DFT results

cubic Y2O3 in Ia-3, Al on Y's site next to a vacancy of O, charge +1, spin 1/2, on the Y site with 6 O at a mean 2.28 Å, about C1 symmetry, nucleus: O with 4 Y at 2.20 to 2.36 Å, 6.09 Å from the atom with the most spin by HSE06 -> smallest-magnitude principal value of the ¹⁷O hyperfine tensor -8.78 MHz, intermediate-magnitude principal value of the ¹⁷O hyperfine tensor -8.82 MHz, principal component of A(¹⁷O) with the largest absolute value -13.0 MHz, A$_{iso}$^core(¹⁷O) 0.93 MHz
zircon-type HfSiO$_{4}$, (Si$_{Hf}$–Ti$_{Hf}$) defect complex, charge +1, spin 1/2, about C1 symmetry, nucleus: O with 2 Si at 1.65 to 1.72 Å, 2.68 Å from the atom with the most spin by HSE06 -> smallest-magnitude principal value of the ¹⁷O hyperfine tensor 1.22 MHz, intermediate-magnitude principal value of the ¹⁷O hyperfine tensor 1.29 MHz, principal component of A(¹⁷O) with the largest absolute value -21.3 MHz, A$_{iso}$^core(¹⁷O) 5.97 MHz
monoclinic HfO$_{2}$, (Sr$_{Hf}$–V$_{O}$) defect complex, charge -1, spin 1/2, on the O site with 3 Hf at a mean 2.08 Å, about C1 symmetry, nucleus: O with 3 Hf at 2.06 to 2.13 Å, 2.13 Å from the atom with the most spin by HSE06 -> smallest-magnitude principal value of the ¹⁷O hyperfine tensor -6.17 MHz, intermediate-magnitude principal value of the ¹⁷O hyperfine tensor -6.40 MHz, principal component of A(¹⁷O) with the largest absolute value -13.6 MHz, A$_{iso}$^core(¹⁷O) 1.65 MHz
tetragonal SrTiO$_{3}$ in #140, Pt$_{Ti}$, charge +1, spin 1/2, about C1 symmetry, nucleus: O with 1 Pt at 1.93 Å, 1 Ti at 2.07 Å and 2 Sr at 2.65 to 2.68 Å, 1.93 Å from the atom with the most spin by HSE06 (remark: some of the distortion may be the host's own) -> smallest-magnitude principal value of the ¹⁷O hyperfine tensor 11.9 MHz, intermediate-magnitude principal value of the ¹⁷O hyperfine tensor 13.0 MHz, principal component of A(¹⁷O) with the largest absolute value -59.4 MHz, A$_{iso}$^core(¹⁷O) 19.7 MHz
MgO in #225, Nb$_{Mg}$, charge +2, spin 1/2, about D4h symmetry, nucleus: O with 1 Nb at 2.00 Å and 5 Mg at 2.18 to 2.27 Å, 2.0 Å from the atom with the most spin, mean of 2 alike by HSE06 -> smallest-magnitude principal value of the ¹⁷O hyperfine tensor 0.28 MHz, intermediate-magnitude principal value of the ¹⁷O hyperfine tensor 2.86 MHz, principal component of A(¹⁷O) with the largest absolute value 2.86 MHz, A$_{iso}$^core(¹⁷O) -1.94 MHz
rutile GeO2 in P42/mnm, F on O's site next to a vacancy of O, charge 0, spin 1/2, about C2v symmetry, nucleus: O with 3 Ge at 1.87 to 1.92 Å, 4.44 Å from the atom with the most spin, mean of 2 alike by HSE06 -> smallest-magnitude principal value of the ¹⁷O hyperfine tensor -3.08 MHz, intermediate-magnitude principal value of the ¹⁷O hyperfine tensor -3.08 MHz, principal component of A(¹⁷O) with the largest absolute value -4.65 MHz, A$_{iso}$^core(¹⁷O) 0.33 MHz
zircon-type ZrSiO$_{4}$, P$_{Si}$, charge -2, spin 1/2, about C1 symmetry, nucleus: O with 1 P at 1.83 Å and 2 Zr at 2.04 to 2.09 Å, 1.83 Å from the atom with the most spin by HSE06 (remark: this charge is never the stable one) -> smallest-magnitude principal value of the ¹⁷O hyperfine tensor -106 MHz, intermediate-magnitude principal value of the ¹⁷O hyperfine tensor -106 MHz, principal component of A(¹⁷O) with the largest absolute value -158 MHz, A$_{iso}$^core(¹⁷O) 12.5 MHz
HfZrO4 in Pc, Sc on Hf's site next to W on Hf's site, polar orthorhombic phase, Hf and Zr in alternate (001) planes, charge 0, spin 1/2, about C1 symmetry, nucleus: O with 1 W at 2.06 Å, 2 Zr at 2.17 to 2.30 Å and 1 Hf at 2.28 Å, 2.06 Å from the atom with the most spin by HSE06 -> smallest-magnitude principal value of the ¹⁷O hyperfine tensor 4.65 MHz, intermediate-magnitude principal value of the ¹⁷O hyperfine tensor 6.10 MHz, principal component of A(¹⁷O) with the largest absolute value -9.38 MHz, A$_{iso}$^core(¹⁷O) 2.20 MHz
sinoite (Si$_{2}$N$_{2}$O), (Al$_{Si}$–N$_{O}$) defect complex, charge 0, spin 1, about C1 symmetry, nucleus: O with 2 Si at 1.62 to 1.63 Å, 5.16 Å from the atom with the most spin by HSE06 -> smallest-magnitude principal value of the ¹⁷O hyperfine tensor -0.95 MHz, intermediate-magnitude principal value of the ¹⁷O hyperfine tensor -1.01 MHz, principal component of A(¹⁷O) with the largest absolute value -1.74 MHz, A$_{iso}$^core(¹⁷O) 0.14 MHz
monoclinic ZrO2 in P21/c, Cl on O's site next to Ta on Zr's site, charge +1, spin 1/2, on the O site with 3 Zr at a mean 2.09 Å, about C1 symmetry, nucleus: O with 1 Ta at 2.09 Å and 3 Zr at 2.17 to 2.26 Å, 2.09 Å from the atom with the most spin by HSE06 -> smallest-magnitude principal value of the ¹⁷O hyperfine tensor 1.57 MHz, intermediate-magnitude principal value of the ¹⁷O hyperfine tensor 2.03 MHz, principal component of A(¹⁷O) with the largest absolute value -9.02 MHz, A$_{iso}$^core(¹⁷O) 1.35 MHz
InGaZnO$_{4}$ in #10, (V$_{O}$–V$_{O}$) defect complex, Ga and Zn ordered in rows, charge +1, spin 1/2, on the O site with 3 In and 1 Zn at a mean 2.12 Å and the O site with 3 In and 1 Zn at a mean 2.12 Å, about C2h symmetry, nucleus: O with 1 Zn at 1.98 Å and 3 In at 2.15 to 2.17 Å, 3.91 Å from the atom with the most spin, mean of 4 alike by HSE06 (remark: this charge is never the stable one) -> smallest-magnitude principal value of the ¹⁷O hyperfine tensor -7.92 MHz, intermediate-magnitude principal value of the ¹⁷O hyperfine tensor -8.03 MHz, principal component of A(¹⁷O) with the largest absolute value -13.0 MHz, A$_{iso}$^core(¹⁷O) 1.12 MHz
A-type La$_{2}$O$_{3}$, (Si$_{La}$–Zr$_{La}$) defect complex, charge +1, spin 1/2, about Cs symmetry, nucleus: O with 1 Zr at 2.04 Å and 3 La at 2.42 to 2.47 Å, 2.04 Å from the atom with the most spin, mean of 2 alike by HSE06 (remark: this charge is never the stable one) -> smallest-magnitude principal value of the ¹⁷O hyperfine tensor 1.48 MHz, intermediate-magnitude principal value of the ¹⁷O hyperfine tensor 1.63 MHz, principal component of A(¹⁷O) with the largest absolute value -12.0 MHz, A$_{iso}$^core(¹⁷O) 2.54 MHz
B4 ZnO, (Cu$_{Zn}$–Li$_{Zn}$) defect complex, charge -1, spin 1/2, about Cs symmetry, nucleus: O with 3 Zn at 1.95 to 1.96 Å and 1 Cu at 2.00 Å, 2.0 Å from the atom with the most spin by HSE06 -> smallest-magnitude principal value of the ¹⁷O hyperfine tensor 1.52 MHz, intermediate-magnitude principal value of the ¹⁷O hyperfine tensor 2.97 MHz, principal component of A(¹⁷O) with the largest absolute value -8.22 MHz, A$_{iso}$^core(¹⁷O) 2.50 MHz
θ-Al$_{2}$O$_{3}$ in #12, (Mg$_{Al}$–Mg$_{Al}$) defect complex, charge 0, spin 1, on the Al site with 6 O at a mean 1.93 Å and the Al site with 6 O at a mean 1.93 Å, about Ci symmetry, nucleus: O with 3 Al at 1.77 to 1.88 Å, 2.61 Å from the atom with the most spin, mean of 2 alike by HSE06 -> smallest-magnitude principal value of the ¹⁷O hyperfine tensor -0.60 MHz, intermediate-magnitude principal value of the ¹⁷O hyperfine tensor -0.68 MHz, principal component of A(¹⁷O) with the largest absolute value -15.7 MHz, A$_{iso}$^core(¹⁷O) 4.02 MHz
4H-SiC in #186, (Mg$_{Si}$–O$_{i}$) defect complex, 4H polytype, charge +1, spin 1/2, on the quasi-cubic site of Si, about C1 symmetry, nucleus: O with 1 C at 1.31 Å, 1 Si at 1.70 Å and 1 Mg at 1.99 Å, part of the defect, 2.96 Å from the atom with the most spin by HSE06 (remark: rough, as it's sensitive to the k-mesh) -> smallest-magnitude principal value of the ¹⁷O hyperfine tensor -0.73 MHz, intermediate-magnitude principal value of the ¹⁷O hyperfine tensor 1.39 MHz, principal component of A(¹⁷O) with the largest absolute value -3.03 MHz, A$_{iso}$^core(¹⁷O) 0.10 MHz
anatase TiO2 in I41/amd, N on O's site next to Y on Ti's site, charge -1, spin 1/2, about C2v symmetry, nucleus: O with 3 Ti at 1.92 to 1.99 Å, 2.7 Å from the atom with the most spin, mean of 4 alike by HSE06 (remark: this charge is never the stable one) -> smallest-magnitude principal value of the ¹⁷O hyperfine tensor -6.06 MHz, intermediate-magnitude principal value of the ¹⁷O hyperfine tensor -6.22 MHz, principal component of A(¹⁷O) with the largest absolute value -25.5 MHz, A$_{iso}$^core(¹⁷O) 5.31 MHz